DFT results

When monoclinic HfZr2S3Se3 [Cm] ((001) in-plane biaxial strain of +0.8%) is calculated with HSE06+D3(BJ), the calculated band gap is 1.46 eV.